Within HSE06 ΔSCF on r2SCAN+rVV10 geometries, an In atom (bonded to N and 2 C) of gaseous (bis(trimethylsilyl)amido)diethylindium (InEt2(hmds)) (isolated molecule) (remark: its lab check passed, but lacked some of these elements) is found to have a core-level In 3d5/2 binding-energy shift (relative to In bonded to 3 C in gaseous InMe3) of -0.22 eV. An In atom (in C6H15InN; bonded to 2 C and N, and to O of the surface) of reacted (3-dimethylaminopropyl)dimethylindium (split into C6H15InN (on O) and CH3 (on In)) on bare amorphous InGaZnO4 (coverage 0.86 per nm²) was studied in r2SCAN ΔSCF on r2SCAN+rVV10 geometries (remark: not checked against measurements; one small patch, and a learned potential made the glass; other products may be lower), where its core-level In 3d5/2 binding-energy shift (relative to In bonded to 3 C and N in gaseous InMe2(dmp)) equals 1.23 eV, its initial-state part of the In 3d5/2 shift (relative to In bonded to 3 C and N in gaseous InMe2(dmp)) equals 2.09 eV and its final-state (screening) part of the In 3d5/2 shift (relative to In bonded to 3 C and N in gaseous InMe2(dmp)) equals -0.86 eV. Within PBEsol ΔSCF on r2SCAN+rVV10 geometries, an In atom (in C2H6InO3; bonded to 2 O and C, and to 2 O of the surface) of the adsorbed product of the step O-InMe2* + O3 → O-InMe(OOOMe)* (earlier: InMe3 binds at O-H and loses Me as CH4) on hydroxylated α-cristobalite SiO2(101) (single silanols, 4.9 OH/nm²) (coverage 0.61 per nm²) (remark: not checked against measurements; the product may have lower forms) is found to have a core-level In 3d5/2 binding-energy shift (relative to In bonded to 3 C in gaseous InMe3) of 0.39 eV. A surface In atom (bonded to 5 O; 1.5 Å below the adsorbate-free surface's top heavy atom) beside the adsorbed product of the step OH* + aniline → NHPh* + H2O on hydroxylated (111)-oriented slab of bixbyite In2O3 with 3.4 bridged OH groups per nm² (coverage 0.56 per nm²) was studied in r2SCAN ΔSCF on r2SCAN+rVV10 geometries (remark: the product may have lower forms), where its core-level In 3d5/2 binding-energy shift (relative to the substrate's own line) equals 0.28 eV, its initial-state part of the In 3d5/2 shift (relative to the substrate's own line) equals 0.34 eV and its final-state (screening) part of the In 3d5/2 shift (relative to the substrate's own line) equals -0.06 eV. An In atom (bonded to 2 C, and to N of the surface) of intact adsorbed InMe3 on clean β-Si3N4(0001) slab (coverage 0.67 per nm²) was studied in PBEsol ΔSCF on r2SCAN+rVV10 geometries (remark: not checked against measurements; the surface is metastable, as it has a lower form; partly dissociated, with a bond stretched by over 18%; at best metastable, as a reacted form is lower), where its core-level In 3d5/2 binding-energy shift (relative to In bonded to 3 C in gaseous InMe3) equals 0.32 eV. An In atom (in CH3In; bonded to C, and to 2 Ni and 2 Si of the surface) of reacted InMe3 (split into CH3In (on Ni and Si) and 2 × CH3 (on Si)) on pristine (010) facet of Pnma NiSi (smallest lattice constant b) (coverage 0.89 per nm²) was studied in RPBE ΔSCF on r2SCAN+rVV10 geometries (remark: not checked against measurements; the thin slab distorts; the surface is metastable, as it has a lower form; other products may be lower), where its core-level In 3d5/2 binding-energy shift (relative to In bonded to 3 C in gaseous InMe3, after adding the adsorbate-free surface's work function) equals -1.99 eV. An In atom (bonded to 6 N) of gaseous tris(N,N'-diisopropylformamidinato)indium (In(iPr-fmd)3) (isolated molecule) was studied in RPBE ΔSCF on r2SCAN+rVV10 geometries (remark: its lab check passed, but lacked some of these elements), where its core-level In 3d5/2 binding-energy shift (relative to In bonded to 3 C in gaseous InMe3) equals -1.32 eV. Within r2SCAN ΔSCF on r2SCAN+rVV10 geometries, an In atom (bonded to 3 C, and to O of the surface) of intact adsorbed InMe3 on hydroxylated α-Al2O3(0001) (15.3 bridging OH/nm²) (coverage 0.73 per nm²) (remark: not checked against measurements) is found to have a core-level In 3d5/2 binding-energy shift (relative to In bonded to 3 C in gaseous InMe3) of -2.03 eV, an initial-state part of the In 3d5/2 shift (relative to In bonded to 3 C in gaseous InMe3) of -1.03 eV and a final-state (screening) part of the In 3d5/2 shift (relative to In bonded to 3 C in gaseous InMe3) of -1.00 eV. A surface In atom (bonded to 3 P, and to S of the adsorbate; 0.4 Å below the adsorbate-free surface's top heavy atom) beside intact adsorbed EtSH on clean InP(110) (coverage 0.68 per nm²) was studied in r2SCAN ΔSCF on r2SCAN+rVV10 geometries (remark: its lab check passed, but had no case like this), where its core-level In 3d5/2 binding-energy shift (relative to the substrate's own line) equals 0.08 eV, its initial-state part of the In 3d5/2 shift (relative to the substrate's own line) equals -0.10 eV and its final-state (screening) part of the In 3d5/2 shift (relative to the substrate's own line) equals 0.18 eV. An In atom (bonded to 3 Br) of gaseous indium tribromide (InBr3) (isolated molecule) was studied in PBEsol ΔSCF on r2SCAN+rVV10 geometries (remark: its lab check passed, but lacked some of these elements), where its core-level In 3d5/2 binding-energy shift (relative to In bonded to 3 C in gaseous InMe3) equals 2.27 eV. Within HSE06 ΔSCF on r2SCAN+rVV10 geometries, an In atom (in CH4InO; bonded to O and C, and to 2 O of the surface) of the adsorbed product of the step O-InMe2* + H2O → O-InMe(OH)* + CH4 (earlier: InMe3 binds at O-H and loses Me as CH4) on hydroxylated wurtzite ZnO(0001) surface with 5.6 OH per nm² in bridge sites (coverage 0.92 per nm²) (remark: not checked against measurements; the slab has an unscreened polarization field; the product may have lower forms) is found to have a core-level In 3d5/2 binding-energy shift (relative to In bonded to 3 C in gaseous InMe3) of -2.61 eV. An In atom (in ClIn; bonded to Cl, and to 3 Rh of the surface) of reacted InCl3 (split into ClIn (on Rh) and 2 × Cl (on Rh)) on clean Rh(111) (coverage 1.01 per nm²) was studied in PBEsol ΔSCF on r2SCAN+rVV10 geometries (remark: not checked against measurements; other products may be lower), where its core-level In 3d5/2 binding-energy shift (relative to In bonded to 3 Cl in gaseous InCl3, after adding the adsorbate-free surface's work function) equals -3.99 eV.